compound, symmetry, system, expt., theory, remark, result
W2MoO9, Cmmm, -1% isotropic strain within the (010) plane, -, DFT-PBE, -, "energy relative to the unstrained cell 4.747 meV/atom; mean in-plane stress, positive in tension -4.851 GPa"
SiGe5N8, Pm, +1.5% isotropic strain within the (001) plane, -, DFT (LDA), doubtful, hole mass (harmonic mean over directions) 1.443 m_e; energy relative to the unstrained cell 5.731 meV/atom
CaSnPbCl6, P312, +1.2% isotropic strain within the (0001) plane, -, revTPSS, -, electron effective mass 0.67 m_e
Bi2Sb2S3Se3, R3m, -, -, r²SCAN+D3(BJ), -, volume 26.5 Å³/atom
Ge2PBr, -, "two-dimensional (2D) nanosheet, ε_biax = +1% in plane", -, MACE-MPA-0 (machine-learned potential), -, "energy relative to the unstrained cell 0.962 meV/atom; mean in-plane stress, positive in tension 0.690 N/m"
InAlPSb, R3m, +2.4% isotropic strain within the (0001) plane, -, DFT-PBEsol, -, "energy relative to the unstrained cell 10.13 meV/atom; mean in-plane stress, positive in tension 2.459 GPa"
PbSrNF, R3m, -, -, DFT-PBEsol, doubtful, volume 19.9 Å³/atom
WPtS4, P2/m, -, -, PET-OMat-S (machine-learned potential), doubtful: it includes the strain energy of another functional's geometry, formation energy -0.29 eV/atom
cubic Rb2SnI6, -, -, a = 11.6 Å (K2PtCl6 type), DFT-r2SCAN, -, density 4.359 g/cm³; mean distance to the nearest neighbour 3.157 Å; lattice constant a 11.70 Å; mean distance from the I site to its first shell of neighbours 2.877 Å
Ba4HfSnO8, C2/m, -, -, SevenNet-0 (machine-learned potential), -, volume 17.1 Å³/atom
InGa2Al3N6, Cm, -2.4% isotropic strain within the (010) plane, -, DFT-PBE, -, longest distance from Ga to its first shell of neighbours 2.012 Å; strain normal to the (010) plane 1.711 %
InGaNAs, P3m1, -, -, DFT-PBE, without LO-TO splitting, highest zone-center phonon 558 cm-1